We ran r2SCAN ΔSCF on r2SCAN+rVV10 geometries on a surface Si atom (bonded to 3 Si, and to C of the adsorbate; 0.2 Å below the adsorbate-free surface's top heavy atom) beside reacted ZnMe2 (split into CH3Zn (on Si) and CH3 (on Si)) on clean Si(100)-p(2×2) surface with asymmetric dimers (coverage = 0.85/nm2) (remark: its lab check passed, but had no case like this; other products may be lower) and found that its E_B(Si 2p3/2) (adsorbate-free surface E_vac = 0, calibrated to one experimental line) is 104.63 eV, its Si 2p3/2 relative binding energy (substrate line set to zero) is 0.39 eV, its Si 2p3/2 initial-state shift vs. the substrate line is 0.18 eV and its ΔBE_final(Si 2p3/2) vs. substrate peak is 0.21 eV.
When a surface Si atom (bonded to 3 O, and to C of the adsorbate; 1.4 Å below the adsorbate-free surface's top heavy atom) beside reacted CF2 (turned into CHF2O (with OH from the slab, on Si)) on α-cristobalite SiO2(101) with 4.9 single silanols per nm² (coverage 0.61 per nm²) is calculated with PBEsol ΔSCF on r2SCAN+rVV10 geometries (remark: its lab check passed, but had no case like this; other products may be lower), the E_B(Si 2p3/2) (adsorbate-free surface E_vac = 0, calibrated to one experimental line) is 108.10 eV and the Si 2p3/2 relative binding energy (substrate line set to zero) is -0.30 eV.